Formula, System, Theory, Remark, Core-level Ga 2p binding-energy shift (relative to its element's mean in the defect-free film) [eV]
amorphous In-Ga-Zn oxide (In:Ga:Zn = 5:1:6), "Ga atom (neighbours O at 1.82, 1.82 and 1.82 Å; H at 1.66 Å; nearest metal Zn at 3.10 Å; 1.66 Å from the defect) at an O vacancy holding two H (charge 0; as two H on metals; the missing O was bonded to 2 In and 1 Ga; nearest metals Ga at 1.8 Å, In at 2.1 Å, Zn at 3.0 Å, In at 3.2 Å and Zn at 3.4 Å)", LAK ΔSCF on r2SCAN geometries, not checked against measurements; a learned potential made the glass; includes a lasting rearrangement of the glass, 0.22